{"formula": "ScZnGaAl", "sg": "Pmmm", "xc": "HISS", "remark": "without LO-TO splitting", "highest optical phonon frequency at Γ [cm-1]": 329}